Computed values

At the r²SCAN level, trigonal Ba2SeH2 (P-3m1) shows an effective mass of electrons of 0.66 m_e.

At the GGA-PBEsol level, orthorhombic SrGa2O4 (Pnma) shows an effective mass of electrons of 0.28 m_e.

At the GGA-PBEsol level, rhombohedral NaRb2TlI6 (R-3) shows an effective mass of electrons of 0.48 m_e.

According to GGA-PBEsol, Ca2MgN6C6O6 (R-3) (remark: doubtful) has an effective mass of electrons of 2.05 m_e.

At the r2SCAN+rVV10 level, SrLa2SnO6 (R-3) shows an effective mass of electrons of 0.53 m_e.

According to r²SCAN, orthorhombic SrScAgSe3 (Cmcm) has an effective mass of electrons of 0.79 m_e.

At the HLE17 level, rhombohedral Cd2Mg3S2Te3 (R3m) shows an effective mass of electrons of 0.31 m_e.

According to TASK, MgZnSe2 (R-3m) has an effective mass of electrons of 0.27 m_e.

At the MS1 level, LaLiOSe (P4/nmm) shows an effective mass of electrons of 0.53 m_e.

According to r²SCAN, monoclinic MgCd3S3Se (Cm) has an effective mass of electrons of 0.18 m_e.

According to r²SCAN, BaPbSn2F8 (Imm2) has an effective mass of electrons of 1.21 m_e.

At the HISS level, Mg3Hg3S4Te2 (P3m1) shows an effective mass of electrons of 0.15 m_e.

At the r²SCAN level, orthorhombic Cs2Pb2Cl5Br (Amm2) shows an effective mass of electrons of 0.33 m_e.

At the r²SCAN level, CsLuCdBr6 (P312) shows an effective mass of electrons of 0.65 m_e.

At the HSE06+D3(BJ) level, triclinic As2OSeS (P1) shows an effective mass of electrons of 0.24 m_e.

According to GGA-PBEsol, tetragonal Na2Mg2SbBi (P4mm) has an effective mass of electrons of 0.07 m_e.